First-principles data

YAcO2Te (Cmcm) / HSE06 hybrid DFT / theoretical least direct gap: 2.85 eV / density: 7.18 g/cm³
Rb2InCrBr6 (P-1) / r2SCAN meta-GGA / density: 4.04 g/cm³ / energy above competing phases: 29 meV/atom / cohesive energy: 2.93 eV/atom
MgAuIn (F-43m) / r2SCAN meta-GGA / width of the clear window above the lowest plasmon: 0.00 eV / width of the hyperbolic range of photon energy: 0.00 eV / chroma C*: 42 / lightness L*: 92 / redness a*: -11 / yellowness b*: 40
WC-type MoP / PBEsol, quasi-harmonic to first order / mean linear thermal expansion at 300 K by PBEsol: 5.4 10⁻⁶/K / mean linear thermal expansion from 300 to 1000 K by PBEsol: 6.2 10⁻⁶/K / mean Grüneisen parameter at 300 K by PBEsol: 1.48 / thermal pressure coefficient at 300 K by PBEsol: 3.69 MPa/K
CaSn2N2 (P-3m1) / r²SCAN+rVV10 / lowest optical vibration at Γ: 68 cm⁻¹ / highest vibration at Γ, with the longitudinal shift: 571 cm⁻¹
Li2IrPd (P-6m2) / r2SCAN meta-GGA / formation energy: -0.32 eV/atom
MoNiSi (Pnma) / r2SCAN meta-GGA / net magnetic moment: 0.00 μB/atom
Pd3Hg2 (I4/mmm) / r²SCAN+rVV10 / volume: 16.7 Å³/atom
LuRu2Si2 (I4/mmm) / r2SCAN meta-GGA / logarithmic mean energy of the phonons that couple in r2SCAN: 18.4 meV / product of λ and the phonons' mean square energy in r2SCAN: 218 meV²
Na10Ba2O7 (P-3m1) / HSE06 hybrid DFT / theoretical band gap: 3.46 eV
K3AuSn4 (Pmmn) / r²SCAN+rVV10 (remark: or more) / hole mass in the heaviest direction: 50 mₑ
TaNb2C3 (P63/mmc) / DFT (PBEsol) / net magnetic moment: 0.00 μB/atom